At the r2SCAN with a full core hole level, an O atom (neighbours Zn at 1.84 Å (which has 3 O), Zn at 1.94 Å (5 O), In at 2.03 Å (6 O)) in amorphous InGaZnO4 (cooled at 270 K/ps) (defect-free, quenched sample 3, 1 eV broadening, energy scale calibrated to ZnO's measured peak) (remark: not checked against measurements; a learned potential made the glass) shows an O K-edge absorption cross section at the 1st of 3 peaks of 0.88 Mb, an absolute height of the 2nd of 3 peaks in the oxygen K-edge absorption spectrum of 0.73 Mb and a σ_peak (O K-edge XAS, peak 3 of 3) of 0.80 Mb.